Calculated properties

Within ωB97X-D3(BJ), gaseous SnMe3(Me-amd) (name: (N,N'-dimethylacetamidinato)trimethyltin) is found to have a minimum bond angle θ(C–Sn–N) of 85 °, a maximum C–Sn–N valence angle of 154 ° and a ∠N–Sn–N of 54 °.